At the r²SCAN level, C on S's site next to interstitial H in 2H-MoS2 (P63/mmc) (2H polytype, at the measured lattice, charge -1, atom: C with 1 H at 1.09 Å and 3 Mo at 2.11 Å, part of the defect) shows a ground-state Bader charge of C of -0.87 e.
At the r2SCAN+rVV10 level, an Ag(111) substrate with a pseudomorphic Pd coating (2 atomic layers) shows a vacuum level relative to the Fermi level of 5.22 eV, a minimum first-layer–substrate Ag distance of 2.79 Å, a net Bader charge per atom of the first layer of -0.04 e, an absolute Hirshfeld spin moment per atom of the top layer of 0.36 μB and a top-layer d-band center, εd − EF of -1.58 eV.
According to HSE06-D3(BJ)//r2SCAN+rVV10, the etch step (*CH2)SiF2(CH3) + HF(g) + NH3(g) → *CH3 + NH3(g) + SiF3(CH3)(g) (HF breaking the last Si-C back bond, with NH3 as the proton's relay) on (101) surface of α-cristobalite SiO2 with a single-silanol density of 4.9 nm⁻² (simulation cell of 1.63 nm²) (remark: the saddle covers only a later part of the step) has a calculated electronic band gap of the thin slab in the transition structure, with surface states included of 5.49 eV.
According to r2SCAN+rVV10 with HSE06 band edges, Rh replacing In in zinc-blende indium phosphide (No. 216) (μi = μi(pure element) for every species) (remark: not checked against measurements) has a formation energy ΔEf with the Fermi level at the center of the bandgap of 1.86 eV and a favored charge state for the Fermi level at the gap center of 0.00 e.